Computed values

Formula; Symmetry; System; lab value; Functional; Remark; Electron affinity [eV]
Ta2NiF12; P-1, No. 2; free-standing 2D crystal, 2L; -; HSE06 hybrid DFT; -; 4.0
Tl2PdBr2Cl4; I4/mmm, No. 139; (100) surface plane, film 6.9 angstroms in thickness; -; vdW-DF-C09; -; 6.1
cadmium telluride; Pnma, No. 62; (001) surface plane, film 7.7 angstroms in thickness; CdTe (cubic, F-43m): electron affinity 4.28 eV; HSE06 hybrid DFT; doubtful: the cells may differ in a second way, such as a distortion that only some of them made, so their differences needn't come from the stated change; 3.8
RbBr2Cl; Cm, No. 8; (010) surface plane, film 5.1 angstroms in thickness; -; mTASK; -; 3.6